| Compound | Symmetry | Case | Method | Result |
|---|---|---|---|---|
| CuMgO2 | Cmme, no. 67 | temp. 600 K | r²SCAN | frequency below which heat is carried (50%) 101 cm-1; frequency below which heat is carried (90%) 313 cm-1 |
| Zn3Mo2O9 | P21/m | holes | r2SCAN + spin-orbit coupling | Seebeck coefficient at 300 K (doping 1e+18 per cm³) 634 μV/K; Seebeck coefficient at 300 K (doping 1e+19 per cm³) 436 μV/K; Seebeck coefficient at 300 K (doping 1e+20 per cm³) 242 μV/K; Seebeck coefficient at 300 K (doping 1e+21 per cm³) 72 μV/K |
| ZrTi3N4 | Pm-3m | - | r²SCAN | strongest Raman line efficiency 0 ×10⁻⁹ per cm per sr; total Raman efficiency 0 ×10⁻⁹ per cm per sr |
| yavapaiite-type BaGe(PO4)2 | C2/m | - | r²SCAN | rms displacement at 298 K (P, a) 0.065 Å; rms displacement at 298 K (P, b) 0.060 Å; rms displacement at 298 K (P, c) 0.066 Å; rms displacement at 298 K (O, a) 0.091 Å; rms displacement at 298 K (O, b) 0.091 Å; rms displacement at 298 K (O, c) 0.088 Å |
| HgZn3Se4 | Pmn21 | - | r2SCAN+rVV10 and r2SCAN | elastic constant (C11) 96.3 GPa; elastic constant (C12) 51.0 GPa; elastic constant (C13) 40.5 GPa; elastic constant (C22) 96.4 GPa; elastic constant (C23) 40.3 GPa; elastic constant (C33) 119 GPa |
| GeIrLa | I4_1md, no. 109 | - | r²SCAN | resistivity rise at 300 K 0.34 % per K; resistivity at 77 K 18 μΩ cm; resistivity of 8nm wire along best of three axes at 300 K 110 μΩ cm; current weighted mean free path at 300 K 4.6 nm; Drude lifetime at 300 K 11 fs; electronic thermal conductivity by Wiedemann Franz at 300 K 8.6 W/(m K) |
| Au3CsS2 | P-3m1, no. 164 | p-type carriers | r2SCAN + spin-orbit coupling | Seebeck coefficient at 600 K (doping 1e+18 per cm³) 595 μV/K; Seebeck coefficient at 600 K (doping 1e+19 per cm³) 398 μV/K; Seebeck coefficient at 600 K (doping 1e+20 per cm³) 209 μV/K; Seebeck coefficient at 600 K (doping 1e+21 per cm³) 74 μV/K |
| AlIn2O6Sc | R3, no. 146 | - | r²SCAN | rms displacement at 298 K (Sc, c) 0.064 Å; rms displacement at 298 K (Sc, perpendicular to c) 0.062 Å; rms displacement at 298 K (In, c) 0.067 Å; rms displacement at 298 K (In, perpendicular to c) 0.060 Å; rms displacement at 298 K (Al, c) 0.065 Å; rms displacement at 298 K (Al, perpendicular to c) 0.061 Å |